DFT results

amorphous InZnO_x (In/Zn = 1/3), Zn atom (bonded to 4 O at 1.95 to 2.05 Å) (the higher in coupling of 2 such), pristine, quenched model 4 by LAK on r2SCAN geometries (remark: such values missed their lab check; a learned potential made the glass) => C_Q (e²qQ/h) of ⁶⁷Zn 19.1 MHz
zinc-blende CdS (space group F-43m, No. 216), Al<sub>i</sub> center, under the most favourable growth conditions for the dopant, Δμ_Al = -0.84 eV relative to the elemental phase by r2SCAN with HSE06 band edges (remark: a lower state may be missing; an unsure finite-size correction; not checked against measurements) => defect formation energy ΔH<sub>D</sub>,q (q = +3, E<sub>F</sub> = E<sub>V</sub>) -2.71 eV, E<sub>form</sub> (E<sub>F</sub> at midgap) 0.45 eV
second transition state of F⁻ attack on the MoO<sub>3</sub> model cluster MoO<sub>2</sub>(OH)-OMoO<sub>2</sub>OH in aqueous solution (Mo–O cleavage pathway), 3 further explicit waters, etchant at 1 mol/L, a path on which the metal first binds the new group; at this point: Mo-O breaks by B3LYP-D4/C-PCM (remark: the vibrations don't confirm a saddle) => distance between the central Mo and the leaving O 3.444 angstrom
initially unpassivated copper (111) surface with sulfur adsorbed to an areal density of 1.5 atoms/nm², 0.66 nm² surface cell by r2SCAN+rVV10 => total number of ruptured back bonds in the cell 0.0
clean (100)-oriented TiN surface, reaction [C6H5N]H* + Mo(NMe2)4 → [C6H5N]Mo(NMe2)3* + HNMe2 (Mo(NMe2)4 = tetrakis(dimethylamido)molybdenum) at a full inhibitor layer of aniline (bound by aniline → C6H6N* + ½ H2; 4.5 per nm²), less one molecule per cell,, 1.78 nm² supercell by r2SCAN+rVV10 => TS H···N distance, shorter reacting contact 1.29 angstrom, longer reacting H-N distance at the transition state 1.29 angstrom, TS Mo···N distance, shorter reacting contact 2.26 angstrom, longer reacting Mo-N distance at the transition state 2.26 angstrom
Ga1 In1 O4 Zn1 (space group P2/m, No. 10), (V<sub>O</sub>–V<sub>In</sub>) defect complex, cation-ordered, In site with 6 O neighbours (mean 2.19 Å) and O site with 3 In + 1 Zn neighbours (mean 2.12 Å), moment 1 μB in charge state +2 and 2 μB in charge state +1, metastable configuration at charge +1 by HISS (remark: one charge is never the lowest (negative U); such barriers missed their lab check, and real ones can be far lower) => classical hole trapping barrier from configuration-coordinate potential energy curves, defect charge +1 before capture 1.39 eV
the gas-phase reaction (CH3)3CNH2 → CH3C(CH3)NH2 + CH3 by rev-vdW-DF2//PBE0-D3(BJ) => enthalpy change for the reaction at 298 K 323.4 kJ mol⁻¹
O1 Ti2 Zr1 (space group Cmmm, No. 65), crystal structure from r2SCAN, cell edges c, a, b in order of increasing length by r2SCAN + spin-orbit coupling => G/A (ballistic) across (111) 0.473 ×10¹⁵ S/m²
(110)-oriented silicon with hydrogen surface termination outside the reaction site, band of the antisymmetric B-H stretch of BH2 bonded to Si (one mode per cell) at the reacting site after the step BH3(g) → BH2* + H* (at two bonded surface atoms (bare Si and bare Si)), cell area 1.3 nm² by DFT-PBEsol (remark: not checked against measurements; the product may have lower forms; rough, from few k-points) => integrated IR absorption intensity per cell, summed over both in-plane polarisations 63 km/mol
cubic BAs (space group F-43m), Sb on B's site, charge +2, no free-carrier scattering, 1e20 defects/cm³ by PBEsol (partly with r2SCAN force constants) + T-matrix and Boltzmann transport (remark: the same calculation in r2SCAN missed its lab check on dopants that give free carriers; from a small supercell, whose images affect the defect strongly) => mean phonon-defect scattering rate τ⁻¹ at 1.5 THz from the mass perturbation V<sub>M</sub> alone 0.72 ns⁻¹, mean phonon-defect scattering rate τ⁻¹ at 2 THz from the mass perturbation V<sub>M</sub> alone 3.1 ns⁻¹, mean phonon-defect scattering rate τ⁻¹ at 3 THz from the mass perturbation V<sub>M</sub> alone 53 ns⁻¹, mean phonon-defect scattering rate τ⁻¹ at 4 THz from the mass perturbation V<sub>M</sub> alone 95 ns⁻¹, mean phonon-defect scattering rate τ⁻¹ at 6 THz from the mass perturbation V<sub>M</sub> alone 32 ns⁻¹, mean phonon-defect scattering rate τ⁻¹ at 8 THz from the mass perturbation V<sub>M</sub> alone 43 ns⁻¹
gas-phase dissociative ionization e⁻ + RuCp(SiH3)(CO)2 → RuCp(CO)2 + SiH3⁺ + 2 e⁻ by B2GP-PLYP-D3(BJ)//ωB97X-D3(BJ) (remark: not checked against measurements) => minimum energy thermochemically required for the reaction at 0 K 11.36 eV
SiC (space group P63mc), slip by 1/3[2-1-10] on (0001), 4H polytype, in the shuffle set, with 2×10²⁰ free holes per cm³ by LDA on r2SCAN geometries (remark: not checked against measurements) => γ<sub>usf</sub> with in-plane atomic positions held fixed and relaxation along the plane normal 3985 mJ/m²
SiO<sub>2</sub> (amorphous, Si-CH<sub>3</sub> coverage 4.1 nm⁻²), Xe atom (no bond to the surface) of reacted XeF2 (split into Xe (with no bond to the surface), CH3F (with CH3 from the slab, with no bond to the surface) and F (on Si)), adsorbed at a surface density of 0.69 × 10¹⁴ per cm² by r2SCAN on r2SCAN+rVV10 geometries (remark: one small patch, and a learned potential made the glass; other products may be lower) => initial-state Bader charge of Xe (no core hole) 0.02 e, final-state Bader charge of Xe, including the core-hole charge 0.97 e, adsorbate's uptake of Bader electrons in response to core ionisation (overstates the charge transfer) 0.06
gaseous SiF(SH), name: fluoro(sulfanyl)silicon by B2GP-PLYP-D3(BJ)//ωB97X-D3(BJ) (remark: not checked against measurements) => vertical ionization energy 9.59 eV, IE_ad 9.29 eV, EA_vert 0.26 eV, AEA 0.57 eV, anion vertical electron detachment energy (VEDE) 1.10 eV
cleavage of the Si–N bond of the silicon nitride cluster model Si(NHSiH<sub>3</sub>)(NH<sub>2</sub>)<sub>2</sub>-NH<sub>2</sub> by HF in aqueous solution, 3 extra explicit H2O, [etchant] = 1 M, associative pathway by LC-ωPBE-D3(BJ)/SMD//B3LYP-D4 (remark: this method missed its lab check) => reactant-complex free energy at 25 °C, referenced to the free reactants -4.7 kJ mol⁻¹, relative Gibbs energy of TS1 (Si-F formation, 25 °C, separated reactants taken as zero) 9.2 kJ mol⁻¹, ΔG<sub>IM</sub> relative to the sum of the isolated reactants (adduct intermediate, T = 25 °C) -45.2 kJ mol⁻¹, ΔG of TS2 vs. separated reactants (Si–N cleavage, 25 °C) -23.7 kJ mol⁻¹, ΔG(separated reactants → product complex) at 25 °C -94.9 kJ mol⁻¹
Mg-Sn co-doped wurtzite AlN with 12.5% Mg and 12.5% Sn on the cation sites, zero stress, one Al<sub>36</sub>Mg<sub>6</sub>Sn<sub>6</sub>N<sub>48</sub> special quasirandom structure (SQS) by DFT-PBEsol (remark: the same calculation in r2SCAN+rVV10 missed its lab check) => k_t² 8.9 %
vdW heterojunction of 1L PtSe<sub>2</sub> on 1L GaSe with antiparallel AbbA-CbA stacking order, site letters run upward, cations lowercase and anions uppercase, layers constrained to equal in-plane lattice constants by HSE06 on r2SCAN+rVV10 geometries (remark: not checked against measurements) => calculated band gap 1.75 eV
Ge(100)-(2×1), with one H on each dimer atom, band of the rock of CH3 bonded to Si (mixed with the antisymmetric Si-C stretch of CH3 bonded to Si; the 2nd highest in wavenumber of 3 such; 2 modes per cell) at the reacting site after the step Ge-H* + SiMe3(NMe2) → Ge-SiMe3* + HNMe2, 1.3 nm² cell by DFT-PBEsol (remark: not checked against measurements; the product may have lower forms) => surface-normal component of the infrared intensity per cell 0.6 km/mol
SiH<sub>4</sub> on AlN(0001) where each top Al atom carries either OH (three in four) or H<sub>2</sub>O (one in four), coverage 1.00 × 10¹⁴ cm⁻², molecular state by RPBE-D3//r2SCAN+rVV10 (remark: not checked against measurements; the slab has an unscreened polarization field; the surface is metastable, as it has a lower form) => binding energy to the surface (negative if bound) -0.21 eV
amorphous Ga-Zn oxide (Ga:Zn = 1:5), O vacancy (charge +1; the missing O was bonded to 2 Ga and 1 Zn; nearest metals Ga at 1.6 Å, Zn at 1.8 Å, Ga at 2.1 Å, Zn at 3.4 Å and Zn at 3.4 Å) by hybrid DFT (HSE06) (remark: not checked against measurements; a learned potential made the glass) => energy relative to the average of the two neighboring charge states (positive if this form is never stable) 0.89 eV
SiCl<sub>2</sub>I<sub>2</sub>_ad → SiCl<sub>2</sub>I_ad + I_ad on TiSi<sub>2</sub>(021) (C49 phase, Si termination, axes b > c > a) by rev-vdW-DF2 (remark: this method missed its lab check) => intrinsic activation energy of the surface step, from the adsorbed reactant 0.01 eV, transition-state level on the energy profile, with the gas-phase reactant as zero -0.61 eV
trigonal Te (space group P3121), interstitial Ni by hybrid DFT (HSE06) (remark: a lower state may be missing; a further charge may be stable; this method missed its lab check) => maximum stable charge state, q<sub>max</sub> 1 e, lowest stable net charge 0.00 e
dissociation of NbFCl into NbF and Cl in the gas phase by r2SCAN-D4//ωB97X-D3(BJ) (remark: not checked against measurements) => bond cleavage energy at 0 K 5.09 eV
monoclinic HfO<sub>2</sub> (space group P2<sub>1</sub>/c, No. 14), As<sub>O</sub> center, threefold O site, charge -1, As relaxed off the site, no free-carrier scattering, 1e20 defects/cm³, axes a < b < c by HSE06 (partly with r2SCAN force constants) + T-matrix and Boltzmann transport (remark: the same calculation in r2SCAN missed its lab check on dopants that give free carriers; the defect's scattering is probably a little low; the host's anharmonic force constants fit less well than usual) => κ<sub>ph</sub> (∥ a, 300 K) 9.67 W/(m K), κ<sub>ph</sub> (∥ b, T = 300 K) 10.0 W/(m K), lattice thermal conductivity κ<sub>L</sub> along c* at 300 K 8.46 W/(m K)